DFT results

In3GaP4 (P-43m)
functional: DFT-LDA
remark: doubtful: it includes the strain energy of another functional's geometry
formation energy referenced to the F-43m phases of InP and GaP: 16.64 meV/atom

CuAu-ordered In0.5Ga0.5P (#115)
functional: RPA@r²SCAN
formation energy referenced to the F-43m phases of InP and GaP: 28.15 meV/atom